DFT results

MnTiTe4 (C2/m), pressure: 8 GPa | rev-vdW-DF2 | volume per atom: 22.2 A^3/atom